## a-Al₂O₃ with a surface OH coverage of 7.2 per nm², reaction O-H* + MoO2Cl2 → O-MoO2Cl* + HCl at a full inhibitor layer of (diethylamino)trimethylsilane (bound by SiMe3(NEt2) + H* → SiC3H9* + C4H11N; 2.7 per nm²), less one molecule per cell,, 1.11 nm² supercell, gas pressure 10 Pa
transition-state theory on ωB97M-V//r²SCAN+rVV10 results
remark: not checked against measurements; one patch of a glass that a learned potential made; the slab has a lower form; with estimated vibrations
Arrhenius activation energy of the reaction from the adsorbed state (400 °C): 1.30 eV
log10 of the rate constant of the reaction from the adsorbed state in s⁻¹ (400 °C): 3.5
log10 of the reverse rate constant in s⁻¹ (400 °C): 7.5
Arrhenius activation energy of desorption of the gaseous product (400 °C): 0.34 eV
log10 of the rate constant of desorption of the gaseous product in s⁻¹ (400 °C): 13.0
log10 of the reaction probability per collision (400 °C): -5.0

## β-Si₃N₄(0001) surface with OH and NH densities of 6.0 and 6.0 nm⁻², respectively, reaction O-H* + Ru(tmm)(CO)3 → O-Ru(CO)3(tmm·H)* (Ru(tmm)(CO)3 = tricarbonyl(trimethylenemethane)ruthenium) at a full inhibitor layer of (dimethylamino)trimethylsilane (bound by SiMe3(NMe2) + H* → SiC3H9* + C2H7N; 2.0 per nm²), less one molecule per cell,, 1.50 nm² supercell, gas pressure 10 Pa
transition-state theory on optB88-vdW//r²SCAN+rVV10 results
remark: not checked against measurements; the slab has a lower form; with estimated vibrations
Arrhenius activation energy of the reaction from the adsorbed state (250 °C): 1.25 eV
log10 of the rate constant of the reaction from the adsorbed state in s⁻¹ (250 °C): 0.4
log10 of the reverse rate constant in s⁻¹ (250 °C): 1.4
log10 of the forward rate per site in s⁻¹, ignoring the reverse reaction (250 °C): -5.9

## clean Ru(0001), reaction [C7H5O]* + HfCl4 → Cl* + [C7H5O]HfCl3* at a full inhibitor layer of benzaldehyde (bound by benzaldehyde → C7H5O* + ½ H2; 2.5 per nm²), 1.57 nm² supercell, gas pressure 10 Pa
transition-state theory on rev-vdW-DF2//r²SCAN+rVV10 results
remark: not checked against measurements; an unconfirmed saddle; with estimated vibrations
Arrhenius activation energy of the reaction from the adsorbed state (250 °C): 1.14 eV
log10 of the rate constant of the reaction from the adsorbed state in s⁻¹ (250 °C): 2.2
log10 of the reverse rate constant in s⁻¹ (250 °C): 2.1
log10 of the forward rate per site in s⁻¹, ignoring the reverse reaction (250 °C): -2.0

## bare W(110), reaction HfCp(NMe2)3 → C11H22HfN3* + H* (by C-H scission; HfCp(NMe2)3 = (cyclopentadienyl)tris(dimethylamido)hafnium) at a full inhibitor layer of iodoethane (bound by EtI → C2H4* + I* + ½ H2; 2.7 per nm²), less one molecule per cell,, 1.48 nm² cell, gas at 10 Pa
transition-state theory on r²SCAN+rVV10 results
remark: not checked against measurements; an unconfirmed saddle; the inhibitors move aside, over an unknown barrier; the reference layer relaxed to a lower form; with estimated vibrations
Arrhenius activation energy of the reaction from the adsorbed state (250 °C): 0.64 eV
log10 of the prefactor of the reaction from the adsorbed state in s⁻¹ (250 °C): 13.1
log10 of the rate constant of the reaction from the adsorbed state in s⁻¹ (250 °C): 7.0
log10 of the reverse rate constant in s⁻¹ (250 °C): 0.0
log10 of the reaction probability per collision (250 °C): -3.4

## bare C54-phase TiSi₂(001), reaction Ru(tmm)(CO)3 → Ru(tmm)(CO)2* + CO* (Ru(tmm)(CO)3 = tricarbonyl(trimethylenemethane)ruthenium) at a full inhibitor layer of aniline (bound by aniline → C6H6N* + H*; 4.5 per nm²), less one molecule per cell,, 1.57 nm² supercell, gas pressure 10 Pa
transition-state theory on r²SCAN+rVV10 results
remark: not checked against measurements; a spectator ligand has slipped on or left its metal; from a constrained structure, not a true saddle; other bonds change too; the inhibitors move aside, over an unknown barrier; the slab has a lower form; the top may be a constrained point on the way into the layer; with estimated vibrations
Arrhenius activation energy of the reaction from the adsorbed state (250 °C): 1.19 eV
log10 of the prefactor of the reaction from the adsorbed state in s⁻¹ (250 °C): 11.4
log10 of the rate constant of the reaction from the adsorbed state in s⁻¹ (250 °C): 0.0
log10 of the reverse rate constant in s⁻¹ (250 °C): 10.4
log10 of the forward rate per site in s⁻¹, ignoring the reverse reaction (250 °C): -8.4

## clean Pt(111), reaction Mo(C6H6)2 → C12H11Mo* + H* (by C-H scission), 1.07 nm² supercell, gas pressure 10 Pa
transition-state theory on r²SCAN+rVV10 results
remark: this method missed its lab check on sticking probabilities; crowded by its periodic images; its electronic state is in doubt; the adsorbed molecule has a nearly broken bond
Arrhenius activation energy of the reaction from the adsorbed state (250 °C): 1.31 eV
log10 of the prefactor of the reaction from the adsorbed state in s⁻¹ (250 °C): 13.9
log10 of the rate constant of the reaction from the adsorbed state in s⁻¹ (250 °C): 1.3

## a-HfO₂ with a surface OH coverage of 6.7 per nm², reaction O-H* + Ru(EtCp)2 → O-Ru(EtCp)* + EtCpH (Ru(EtCp)2 = bis(ethylcyclopentadienyl)ruthenium) at a full inhibitor layer of acetic acid (bound by AcOH + OH* → C2H3O2* + H2O; 6.7 per nm²), less one molecule per cell,, 1.19 nm² supercell, gas pressure 10 Pa
transition-state theory on rev-vdW-DF2//r²SCAN+rVV10 results
remark: not checked against measurements; a surface atom is drawn up, over an unknown barrier; an unconfirmed saddle; one patch of a glass that a learned potential made; with estimated vibrations
Arrhenius activation energy of the reaction from the adsorbed state (250 °C): 2.51 eV
log10 of the rate constant of the reaction from the adsorbed state in s⁻¹ (250 °C): -11.7
log10 of the reaction probability per collision (250 °C): -25.3

## methyl-functionalized amorphous SiO₂ (model of SiOCH) with 2.8 Si-CH₃/nm² and 1.4 OH/nm², reaction OH* + EtOH → OEt* + H2O (EtOH = ethanol), 1.45 nm² supercell, gas pressure 10 Pa
transition-state theory on HSE06-D3(BJ)//r²SCAN+rVV10 results
remark: r2SCAN+rVV10 missed its lab check on sticking probabilities; one patch of a glass that a learned potential made; the slab may have a lower form; with estimated vibrations
Arrhenius activation energy of the reaction from the adsorbed state (250 °C): 1.24 eV
log10 of the rate constant of the reaction from the adsorbed state in s⁻¹ (250 °C): -0.3
log10 of the reverse rate constant in s⁻¹ (250 °C): 3.2
log10 of the reaction probability per collision (250 °C): -10.4